bare W(110) versus amorphous Si3N4 with surface densities of 4.3 nm⁻² NH2 and 4.3 nm⁻² NH, initial uptake of tetrakis(dimethylamido)hafnium after the inhibitor CF3COOH (100 Pa; a layer with a one-molecule gap in each cell wherever it stays), under 10 Pa of precursor by transition-state theory on r2SCAN+rVV10 (no better than guessing on published processes) (remark: this method missed its lab check on sticking probabilities; first steps on ideal surfaces, not a film's selectivity; one patch of a glass that a learned potential made; the slab has a lower form; this approach missed its lab check on selectivity; uptake on Si3N4 is rough; uptake on W(110) is rough) -> lg of the substrate-to-substrate uptake rate ratio, W(110) divided by Si3N4, T = 150 °C 8.6, lg of the substrate-to-substrate uptake rate ratio, W(110) divided by Si3N4, T = 250 °C 8.8, lg of the substrate-to-substrate uptake rate ratio, W(110) divided by Si3N4, T = 350 °C 8.9